Computed values

Compound; Space group; Case; Functional; Result
CoS; P42/mmc; -; DFT-PBEsol; "electronic DOS in a window of about ±0.2 eV centered on the Fermi energy 0.878 states/eV per atom; avg. Fermi velocity vF 2.741 10⁵ m/s"
CaYCo2Si; Imm2; on the lattice of CaYCo2Ga; MACE-MPA-0 (machine-learned potential); "GH 31.87 GPa; Hill-averaged Young's modulus 81.67 GPa; polycrystalline Poisson's ratio ν (Hill average) 0.281; polycrystalline longitudinal sound velocity 4.635 km/s; transverse sound velocity vt of the polycrystalline aggregate 2.557 km/s; θD from elastic constants 319.4 K"
NbCo4Ge5; P4/mmm; -; DFT-PBEsol; "electronic DOS in a window of about ±0.2 eV centered on the Fermi energy 0.799 states/eV per atom; spin polarization near the Fermi level -35.60 %; maximum local spin moment 0.752 μ_B"
YScO3; Pnma; -; DFT (r2SCAN); atomic volume 12.3 Å³/atom